Simulation summary

r2SCAN+rVV10 with PBEsol's Born charges and ε∞ gives Pb-doped CaTiO3 perovskite (1 Pb replacing Ca per 8 f.u.) (stress-free, space group Pm, pseudocubic axes a ≤ b ≤ c, single domain at 0 K and fixed strain) (remark: this method missed its lab check; the perovskite cell's tilts and polarity may come from its cation order; the cell is polar, so this may be a frozen ferroelectric's response; r2SCAN+rVV10 overestimates undoped CaTiO3's permittivity) a relative permittivity εr in the a direction from the D–E chord between ±1 MV/cm of 192, a P_ind along a at 1 MV/cm of 16.92 μC/cm2 and an a-axis stored energy density U at 1 MV/cm of 6.58 J/cm³.

DFT-PBEsol gives perovskite BaTiO3 with 1 K for Ba and 1 Nb for Ti in 8 formula units (one quasi-random cell, stress-free, space group Cm, pseudocubic axes a ≤ b ≤ c, single domain at 0 K and fixed strain) (remark: the same calculation in r2SCAN+rVV10 missed its lab check; the cell is polar, so this may be a frozen ferroelectric's response) a relative permittivity εr in the b direction from the D–E chord between ±1 MV/cm of 74.0, an induced polarization along b at 1 MV/cm (stiffer sense) of 4.84 μC/cm2, an energy-storage density W at E = 1 MV/cm (E ∥ b, stiffer polarity) of 2.27 J/cm³, a field-induced polarization at 1 MV/cm along b in the softer sense of 8.08 μC/cm2 and a stored energy density at 1 MV/cm along the b axis for the softer field polarity of 4.37 J/cm³.

r2SCAN+rVV10 with PBEsol's Born charges and ε∞ predicts that perovskite SrZrO3:N,F (1 N_O + 1 F_O per 8 f.u.) (lowest arrangement found, stress-free, space group P1, pseudocubic axes a ≤ b ≤ c, single domain at 0 K and fixed strain) (remark: not checked against measurements; the cell is polar, so this may be a frozen ferroelectric's response) has a relative permittivity εr in the a direction from the D–E chord between ±1 MV/cm of 32.8, a P_ind along a at 1 MV/cm of 2.81 μC/cm2 and an a-axis stored energy density U at 1 MV/cm of 1.40 J/cm³.

r2SCAN+rVV10 with PBEsol's Born charges and ε∞ gives rutile TiO2 with 2 In for Ti and 1 Mo for Ti in 16 formula units (lowest arrangement found, stress-free, space group P1, the ideal rutile cell's axes a ≤ b, single domain at 0 K and fixed strain) (remark: this method missed its lab check; the rutile cell can't hold a distortion that may lower it; undoped rutile TiO2 comes out much too soft) a c-axis relative permittivity between −1 and +1 MV/cm of 170, an induced polarization P_ind at E = 1 MV/cm (along c, stiffer polarity) of 14.48 μC/cm2, a U_stored (1 MV/cm, E ∥ c, stiffer polarity) of 6.98 J/cm³, an induced polarization at 1 MV/cm in the softer direction along the c axis of 15.43 μC/cm2 and an energy storage density at 1 MV/cm in the softer direction along the c axis of 7.53 J/cm³.

DFT-PBEsol gives (Zn + W)-doped rutile TiO2 (16-f.u. cell, Ti sites substituted with 1 Zn and 1 W) (lowest arrangement found, stress-free, space group Fmm2, the ideal rutile cell's axes a ≤ b, single domain at 0 K and fixed strain) (remark: the same calculation in r2SCAN+rVV10 missed its lab check; the cell is polar, so this may be a frozen ferroelectric's response; its symmetry isn't settled; undoped rutile TiO2 comes out much too soft) a relative permittivity εr in the b direction from the D–E chord between ±1 MV/cm of 240, an induced dipole moment per unit volume along b in a 1 MV/cm field of 21.13 μC/cm2 and a Wst (1 MV/cm, E ∥ b) of 6.99 J/cm³.

DFT-PBEsol gives rutile TiO2 with 1 O replaced by S in a supercell of 16 formula units (stress-free, space group Fmm2, the ideal rutile cell's axes a ≤ b, single domain at 0 K and fixed strain) (remark: the same calculation in r2SCAN+rVV10 missed its lab check; the rutile cell can't hold a distortion that may lower it; the cell is polar, so this may be a frozen ferroelectric's response; undoped rutile TiO2 comes out much too soft) a c-axis relative permittivity between −1 and +1 MV/cm of 287, a change in c-axis polarization from 0 to 1 MV/cm of 25.35 μC/cm2 and an energy storage density at 1 MV/cm along c of 10.65 J/cm³.

DFT (LDA) gives a (001) superlattice of perovskite SrTiO3 and CaTiO3 (3 and 1 cation planes in turn, stress-free, space group Pmc21, pseudocubic axes a ≤ b, single domain at 0 K and fixed strain) (remark: the same calculation in r2SCAN+rVV10 missed its lab check; the cell is polar, so this may be a frozen ferroelectric's response; omits the quantum motion that keeps real SrTiO3 non-polar) a relative permittivity perpendicular to the layers, evaluated between ±1 MV/cm of 165, an out-of-plane ΔP at E = 1 MV/cm of 14.53 μC/cm2 and an energy-storage density W at E = 1 MV/cm (E ⊥ layers) of 6.05 J/cm³.

DFT (LDA) gives SrTiO3 (perovskite, 8 f.u. cell, 2 Nd in place of Sr, 2 Al in place of Ti) (one quasi-random cell, stress-free, space group Amm2, pseudocubic axes a ≤ b ≤ c, single domain at 0 K and fixed strain) (remark: the same calculation in r2SCAN+rVV10 missed its lab check; functionals disagree on whether it's polar; the cell is polar, so this may be a frozen ferroelectric's response; omits the quantum motion that keeps real SrTiO3 non-polar) a relative permittivity εr in the a direction from the D–E chord between ±1 MV/cm of 111, a P_ind along a at 1 MV/cm of 9.70 μC/cm2 and an a-axis stored energy density U at 1 MV/cm of 3.81 J/cm³.

DFT (LDA) gives a cell of 16 MgO formula units in the NaCl structure with 4 Be substituting for Mg (one quasi-random cell, (001) film clamped to the lattice of NbN, space group P1, pseudocubic axes a ≤ b, single domain at 0 K and fixed strain) (remark: not checked against measurements; the rock-salt cell is far from its ideal form; the film keeps a shear from its dopants' order; r2SCAN+rVV10 misses the rise in permittivity seen in real (Be,Mg)O films) a large-signal out-of-plane permittivity over ±1 MV/cm of 7.88, an out-of-plane induced polarization at 1 MV/cm (stiffer sense) of 0.61 μC/cm2 and an out-of-plane energy storage density at 1 MV/cm (stiffer polarity) of 0.30 J/cm³.

DFT (LDA) predicts that perovskite BaZrO3 with 1 V_Ba + 1 V_O per 8 f.u. (lowest arrangement found, stress-free, space group Amm2, pseudocubic axes a ≤ b ≤ c, single domain at 0 K and fixed strain) (remark: not checked against measurements) has a c-axis relative permittivity between −1 and +1 MV/cm of 37.8, a change in c-axis polarization from 0 to 1 MV/cm of 3.26 μC/cm2 and an energy storage density at 1 MV/cm along c of 1.62 J/cm³.

r2SCAN+rVV10 with PBEsol's Born charges and ε∞ predicts that rock-salt CaO with 1 Be for Ca in 16 formula units (stress-free, space group R3m, pseudocubic axes a ≤ b ≤ c, single domain at 0 K and fixed strain) (remark: not checked against measurements) has a c-axis relative permittivity between −1 and +1 MV/cm of 13.3, an induced polarization P_ind at E = 1 MV/cm (along c, stiffer polarity) of 1.09 μC/cm2, a U_stored (1 MV/cm, E ∥ c, stiffer polarity) of 0.54 J/cm³, an induced polarization at 1 MV/cm in the softer direction along the c axis of 1.09 μC/cm2 and an energy storage density at 1 MV/cm in the softer direction along the c axis of 0.55 J/cm³.